Crystal  Space group  Case  Method  Remark  σ_abs at the first O K-edge XAS peak (BSE) [Mb]
monoclinic Rb2MoO4  -  -  the Bethe-Salpeter equation for an X-ray absorption spectrum (on r2SCAN's bands)  at one of O's 3 sites  3.01
triclinic Ag2Mo2O7  -  element: O, site: O2  the Bethe-Salpeter equation for an X-ray absorption spectrum (on r2SCAN's bands)  at one of O's 7 sites  3.18
monoclinic Ba1 O6 Sr5  C2/m, no. 12  -  the Bethe-Salpeter equation for an X-ray absorption spectrum (on r2SCAN's bands)  -  2.18
BaDy2O4  Pnma  -  the Bethe-Salpeter equation for an X-ray absorption spectrum (on r2SCAN's bands)  at one of O's 4 sites  1.98